Computed values

With r2SCAN on HSE06 geometries, we obtain for gallium-site zinc adjacent to oxygen-site carbon (ZnGa–CO) in beta-gallia (charge 0, spin 1/2, on the Ga site with 4 O at a mean 1.84 Å and the O site with 3 Ga at a mean 1.87 Å, about C1 symmetry, nucleus: O with 1 Zn at 1.95 Å and 3 Ga at 1.97 to 2.02 Å, 2.92 Å from the atom with the most spin) (remark: in a test radical the isotropic part was over 25% off the all-electron value) an a_iso(¹⁷O) of -15.5 MHz and an axial component of the ¹⁷O hyperfine tensor, (A∥ − A_iso)/2 of -6.24 MHz.
Calculations on a missing yttrium atom adjacent to oxygen-site nitrogen (VY–NO) in cubic yttrium(III) oxide (charge +1, spin 1/2, on the Y site with 6 O at a mean 2.28 Å, about C1 symmetry, nucleus: O with 4 Y at 2.23 to 2.33 Å, 3.14 Å from the atom with the most spin) with r2SCAN on HSE06 geometries (remark: in a test radical the isotropic part was over 25% off the all-electron value) yield an a_iso(¹⁷O) of -2.45 MHz and an axial component of the ¹⁷O hyperfine tensor, (A∥ − A_iso)/2 of -1.32 MHz.
With DD-PBE0 on HSE06 geometries, we obtain for C on O's site next to Sc on Zr's site in monoclinic ZrO2 in P21/c (charge 0, spin 1/2, on the O site with 3 Zr at a mean 2.09 Å, about C1 symmetry, nucleus: O with 3 Zr at 2.01 to 2.11 Å, 2.82 Å from the atom with the most spin) (remark: this charge is never the stable one) an a_iso(¹⁷O) of -6.74 MHz, an axial component of the ¹⁷O hyperfine tensor, (A∥ − A_iso)/2 of -2.40 MHz, a ¹⁷O quadrupolar coupling constant CQ of 0.88 MHz and a spin-up minus spin-down electron count in the atom's Voronoi cell of 0.014 electrons.
With DD-PBE0 on HSE06 geometries, we obtain for hafnium-site titanium adjacent to hafnium-site indium (TiHf–InHf) in monoclinic hafnium dioxide (charge 0, spin 1/2, about C1 symmetry, nucleus: O with 1 Ti at 2.05 Å, 1 Hf at 2.21 Å and 1 In at 2.34 Å, with the most spin) (remark: a lower, rearranged state exists) an a_iso(¹⁷O) of -44.9 MHz, an axial component of the ¹⁷O hyperfine tensor, (A∥ − A_iso)/2 of -124 MHz, a ¹⁷O quadrupolar coupling constant CQ of -14.1 MHz and a spin-up minus spin-down electron count in the atom's Voronoi cell of 0.843 electrons.
Calculations on aluminum-site zinc adjacent to aluminum-site yttrium (ZnAl–YAl) in corundum (aluminium oxide) (charge +1, spin 1, about C1 symmetry, nucleus: O with 3 Al at 1.89 to 2.11 Å, with the most spin) with DD-PBE0 on HSE06 geometries yield an a_iso(¹⁷O) of -28.2 MHz, an axial component of the ¹⁷O hyperfine tensor, (A∥ − A_iso)/2 of -60.9 MHz, a ¹⁷O quadrupolar coupling constant CQ of -13.2 MHz and a spin-up minus spin-down electron count in the atom's Voronoi cell of 0.784 electrons.
Calculations on germanium-site aluminum adjacent to germanium-site aluminum (AlGe–AlGe) in tetragonal germanium oxide (charge 0, spin 1, about Cs symmetry, nucleus: O with 2 Ge at 1.85 to 1.89 Å and 1 Al at 1.89 Å, 2.67 Å from the atom with the most spin, mean of 2 alike) with DD-PBE0 on HSE06 geometries yield an a_iso(¹⁷O) of -1.81 MHz, an axial component of the ¹⁷O hyperfine tensor, (A∥ − A_iso)/2 of -2.52 MHz, a ¹⁷O quadrupolar coupling constant CQ of 6.08 MHz and a spin-up minus spin-down electron count in the atom's Voronoi cell of 0.034 electrons.
Calculations on an interstitial copper atom adjacent to oxygen-site sulfur (Cu_i–S_O) in alpha-quartz silicon(IV) oxide in P3_221 (charge 0, spin 1/2, about C1 symmetry, nucleus: O with 2 Si at 1.61 to 1.66 Å, 2.86 Å from the atom with the most spin) with HSE (remark: this charge is never the stable one) yield an a_iso(¹⁷O) of -70.3 MHz, an axial component of the ¹⁷O hyperfine tensor, (A∥ − A_iso)/2 of -17.5 MHz, a ¹⁷O quadrupolar coupling constant CQ of -4.33 MHz, an EFG asymmetry parameter η of 0.74, a spin-up minus spin-down electron count in the atom's Voronoi cell of 0.109 electrons and a s-orbital spin population in the atom's PAW sphere of 0.008 electrons.